formula, symmetry, method, remark, formation energy from the elements [eV/atom]
Al2B5N7, R3m, r2SCAN, -, -1.08
BaNi2Ga2 intermetallic, I4/mmm, r2SCAN+rVV10, -, -0.23
HfTaNb6, Amm2, HSE06, -, 0.05
YAgAl4Ge2 (yttrium silver aluminum germanide), R-3m, MACE-MPA-0 (machine-learned potential), -, -0.27
Hf2MoGe2, P4/mbm, PET-OMat-S (machine-learned potential), -, -0.60
ordered RbKAgAs0.25P0.75, Cm, PET-OMAD-S+D3(BJ) (machine-learned potential), -, -0.34
Ti3Ru2Fe intermetallic, P4/mmm, r2SCAN+rVV10, doubtful: it includes the strain energy of another functional's geometry, -0.63
Na4Ag2SbBi, Amm2, HSE06, -, -0.39
MgIn2SeSTe2, P1, mBEEF, doubtful: it includes the strain energy of another functional's geometry, -0.73
Mg3Zn2CdS3Se3, Cm, AM05, doubtful: it includes the strain energy of another functional's geometry, -0.95
InSb5Te9, Cm, MACE-MPA-0 (machine-learned potential), doubtful: it includes the strain energy of another functional's geometry, -0.17
CsVS2, C2/c, LDA, doubtful: it includes the strain energy of another functional's geometry, -1.20
ordered In0.2Al0.8As0.6Sb0.4, Cm, rVV10, doubtful: it includes the strain energy of another functional's geometry, -0.29
In2HfSiO7, Cm, PBEsol, -, -2.46
La2Pd6Al intermetallic, R-3m, optB86b-vdW, doubtful: it includes the strain energy of another functional's geometry, -0.86
Fr2NaTlF6 (francium sodium thallium fluoride), Fm-3m, r2SCAN, -, -2.65